First-principles data

Ta4AlC3(0001) on a ZnSe(110) substrate
functional: r²SCAN+rVV10 with HSE06 band edges
remark: this method failed a lab check: a barrier's change between two metals on one substrate
electron barrier: 0.0216 eV
hole barrier: 2.32 eV

Cmcm CaAg(010) on Fm-3m Mg2Sn(111)
functional: r²SCAN+rVV10
shortest distance across: 2.76 Å
interface dipole: -0.498 eV

AlN(10-10)/Ca3BN3(110), coincidence cell 2
functional: r²SCAN+rVV10
work of separation: 1.42 J/m²
shortest distance across: 2.07 Å
interface dipole: 1.65 eV

Pm-3m Sc3InN(100) on Fm-3m Cu(100), fit 4
functional: r²SCAN+rVV10
work of separation: 2.73 J/m²
shortest distance across: 2.16 Å
contact potential: -1.17 eV

Ga7Te10(01-12)/LaScO3(001)
functional: r²SCAN+rVV10
work of separation: 0.711 J/m²
shortest distance across: 1.84 Å
interface dipole: 0.436 eV

Fm-3m HgF2(100) on Cmc21 Ca3Ti2O7(100)
functional: r²SCAN+rVV10 with HSE06 band edges
valence offset (film less substrate): 0.324 eV
conduction offset (film less substrate): -1.22 eV

Pd2Si in contact with Ge(110)
functional: r²SCAN with HSE06 band edges
electron barrier: 0.629 eV
hole barrier: 0.0233 eV

film of InAs(110) on CaCN2(01-12)
functional: r²SCAN+rVV10 with HSE06 band edges
valence offset (film less substrate): 1.28 eV
conduction offset (film less substrate): -3.28 eV